{"formula": "delafossite CoPdO2", "xc": "PBE", "compression modulus [GPa]": 202, "experiment": "bulk modulus 224 GPa (delafossite, 3rd-order Birch-Murnaghan fit, high-pressure XRD)"}